We ran LAK on r2SCAN geometries on a Ga atom (bonded to 5 O; 2.42 Å from the defect) at interstitial H (charge -1; as H on metal; nearest metals In at 1.7 Å, Ga at 2.4 Å, In at 2.6 Å, In at 3.1 Å and In at 3.2 Å) in a-InGaZnO$_{4}$ (remark: such values missed their lab check; a learned potential made the glass; usually not the lowest form at this charge) and found that its gallium-71 quadrupolar coupling C_Q is 18.7 MHz.